Q: What does r²SCAN on r²SCAN+rVV10 geometries give for a surface W atom (bonded to 10 W, and to Al of the adsorbate; level with the adsorbate-free surface's top heavy atom) beside intact adsorbed AlMe2Cl on bare W(110) slab (θ = 0.88 nm⁻²) (remark: at best metastable, as a reacted form is lower)?
A: The Bader effective charge of tungsten in the ground state is -0.44 e and the Bader atomic charge q(W) in the core-hole final state, hole charge counted is -1.04 e.